Simulation summary

With PBEsol, we obtain for BaCuSnGe2 (space group I4mm) a resistivity times mean free path, ρλ (along c) of 55.68 10⁻¹⁶ Ω m².

With r2SCAN, we obtain for TiNiSn (space group P63/mmc) a resistivity times mean free path, ρλ (along c) of 4.105 10⁻¹⁶ Ω m².

With r2SCAN, we obtain for Ba2AgCu (space group P4/mmm, No. 123) a resistivity times mean free path, ρλ (along c) of 14.96 10⁻¹⁶ Ω m².

With r2SCAN, we obtain for Sc3Zn2Ga (space group P-3m1, No. 164) a resistivity times mean free path, ρλ (along c) of 16.05 10⁻¹⁶ Ω m².

Calculations on Mg4AuCu (space group I422, No. 97) with r2SCAN yield a resistivity times mean free path, ρλ (along c) of 12.05 10⁻¹⁶ Ω m².

With optPBE-vdW, we obtain for LaLuH4 (space group P4/mmm, No. 123) (SL with (m, n) = (1, 1)) a resistivity times mean free path, ρλ (along c) of 17.84 10⁻¹⁶ Ω m².

Calculations on AlAu (space group P-6m2, No. 187) (SL with (m, n) = (3, 3)) with r2SCAN yield a resistivity times mean free path, ρλ (along c) of 12.83 10⁻¹⁶ Ω m².

With r2SCAN, we obtain for GeCu (space group P6_3/mmc, No. 194) a resistivity times mean free path, ρλ (along c) of 8.818 10⁻¹⁶ Ω m².

With r2SCAN, we obtain for NbPt2Zn3 (space group P4/mmm, No. 123) a resistivity times mean free path, ρλ (along c) of 20.19 10⁻¹⁶ Ω m².

Calculations on TaIrRhIn (space group I-4m2, No. 119) (using the ZrIrRhIn cell parameters) with r2SCAN yield a resistivity times mean free path, ρλ (along c) of 13.68 10⁻¹⁶ Ω m².

With r2SCAN, we obtain for ZrN (space group P-62m) (on the lattice of ZrO) a resistivity times mean free path, ρλ (along c) of 10.12 10⁻¹⁶ Ω m².

Calculations on Nb3W2Al (space group P4/mmm, No. 123) (using the V3W2Al cell parameters) with PBEsol yield a resistivity times mean free path, ρλ (along c) of 9.445 10⁻¹⁶ Ω m².

With PBEsol, we obtain for HfCuGe (space group P4/nmm, No. 129) a resistivity times mean free path, ρλ (along c) of 13.41 10⁻¹⁶ Ω m².

Calculations on AgAl5 (space group P-62m, No. 189) with PBEsol yield a resistivity times mean free path, ρλ (along c) of 5.354 10⁻¹⁶ Ω m².

Calculations on ScPd2Zn2 (space group P-3m1) with r2SCAN yield a resistivity times mean free path, ρλ (along c) of 10.19 10⁻¹⁶ Ω m².

Calculations on La2Rh3Pt (space group R-3m, No. 166) with r2SCAN yield a resistivity times mean free path, ρλ (along c) of 15.24 10⁻¹⁶ Ω m².

With PBEsol, we obtain for PdIn2 (space group P4/nmm) a resistivity times mean free path, ρλ (along c) of 29.84 10⁻¹⁶ Ω m².

With PBEsol, we obtain for SrRuGe3 (space group I4mm, No. 107) a resistivity times mean free path, ρλ (along c) of 18.03 10⁻¹⁶ Ω m².

With r2SCAN, we obtain for Sr2Ag (space group I4/mmm, No. 139) (using the Ba2Ag cell parameters) a resistivity times mean free path, ρλ (along c) of 16.48 10⁻¹⁶ Ω m².

Calculations on LaTiAlGe2 (space group I-4m2, No. 119) with PBEsol yield a resistivity times mean free path, ρλ (along c) of 29.54 10⁻¹⁶ Ω m², a Poisson's ratio (Hill average) of 0.266, a longitudinal speed of sound in a polycrystal of 5.173 km/s, a transverse speed of sound in a polycrystal of 2.921 km/s and an elastic Debye temperature of 358.0 K.

With PBEsol, we obtain for MgTi (space group P-6m2, No. 187) a resistivity times mean free path, ρλ (along c) of 182.1 10⁻¹⁶ Ω m².

With PBEsol, we obtain for SrPt2As2 (space group I4/mmm, No. 139) a resistivity times mean free path, ρλ (along c) of 23.41 10⁻¹⁶ Ω m², a Poisson's ratio (Hill average) of 0.364, a longitudinal speed of sound in a polycrystal of 3.869 km/s, a transverse speed of sound in a polycrystal of 1.789 km/s and an elastic Debye temperature of 220.7 K.

With r2SCAN, we obtain for LaAu2AgGa2 (space group P-3m1, No. 164) a resistivity times mean free path, ρλ (along c) of 35.16 10⁻¹⁶ Ω m².

With r2SCAN, we obtain for TiVGe (space group P4/nmm, No. 129) a resistivity times mean free path, ρλ (along c) of 20.39 10⁻¹⁶ Ω m².